Calculated properties

Crystal & Space group & Theory & Volume-specific absorption cross-section σ_abs/V of a small sphere in H₂O (400–700 nm) [μm²/μm³] & Volume-specific absorption cross-section σ_abs/V of a small sphere in H₂O (700–1350 nm) [μm²/μm³] \\
\hline
SrRhGe & P2₁3 & DFT-r2SCAN & 23 & 7.3 \\
Mn₂Ni₃Ga & P-3m1 & DFT-r2SCAN & 18 & 8.7 \\
YPt2Cu & P4/mmm & DFT-r2SCAN & 12 & 2.6 \\
Fe₂Ni₇ & P-62m & DFT-r2SCAN & 12 & 3.7 \\
Sr₃Au₄Zn₂Al₂ & P-3m1 & DFT-r2SCAN & 23 & 7.1 \\
YNbSn & P4/nmm & DFT-r2SCAN & 14 & 4.6 \\
MgNiRuSn & F-43m & DFT-r2SCAN & 20 & 6.7 \\
PtIrTe₆ & R-3 & r²SCAN+rVV10 & 11 & 3.6 \\
Y₄TiCo₅ & P4/mmm & DFT-r2SCAN & 13 & 6.5 \\
Sr2MgPd4P3 & P-4m2 & DFT-r2SCAN & 26 & 9.2 \\
SrPd₂Zn₂ & I4/mmm & DFT-r2SCAN & 30 & 4.0 \\
Pd2ZrSn & Fm-3m & DFT-r2SCAN & 13 & 6.0 \\
CaY₃Pt₄ & I4/mmm & DFT-r2SCAN & 29 & 7.6 \\
Eu₂AsI & R-3m & r²SCAN+rVV10 & 8.5 & 5.3 \\
LaYPd₅Si₂ & P4/mmm & DFT-r2SCAN & 19 & 4.5 \\
ScGeTe₃ & P2₁/m & r²SCAN+rVV10 & 11 & 4.1 \\
YAu₂Al₃ & C2/m & DFT-r2SCAN & 14 & 5.8 \\
V6CoGa & Pm-3 & DFT-r2SCAN & 11 & 2.7 \\
Sc₃Zr₂Zn₃ & Immm & DFT-r2SCAN & 15 & 5.6 \\
Mn₃Ru₄Al & Pmmm & DFT-r2SCAN & 10 & 4.1 \\
Ba₄CaMg₃ & Pmmm & DFT-r2SCAN & 34 & 9.0 \\
LaPdAl₅ & P4/mmm & DFT-r2SCAN & 12 & 5.3 \\
Hf₃TiN & Pm-3m & DFT-r2SCAN & 16 & 5.6 \\
ZrMnRh₂ & Fm-3m & DFT-r2SCAN & 13 & 5.1 \\
ordered SrIn₀.₈Al₀.₂ & P4/mmm & DFT-r2SCAN & 28 & 7.0 \\
LiAgF5 & I-4 & DFT-r2SCAN & 41 & 1.2 \\
Sr2Pt4In3Ga & P-4m2 & DFT-r2SCAN & 27 & 5.1 \\
Mg₅PtZn₄ & P4/mmm & DFT-r2SCAN & 9.2 & 1.4 \\
Ba₂Ag₂Au₁₅ & R-3m & DFT-r2SCAN & 29 & 4.3 \\
Ta3Ru & P4/mmm & DFT-r2SCAN & 12 & 4.1 \\
cubic dysprosium dihydride & - & DFT-r2SCAN & 8.6 & 32 \\
Ag₆ZnAl & P4/mmm & DFT-r2SCAN & 27 & 1.2 \\